DFT results

trigonal Ga3P2Sb (space group P3m1) was studied in DFT (PBE), where its theoretical energy gap between occupied and unoccupied states equals 0.088 eV.
monoclinic O7SSi2Sn2 (space group Cm) was studied in DFT-LDA, where its volume per atom equals 12 Å³ per atom.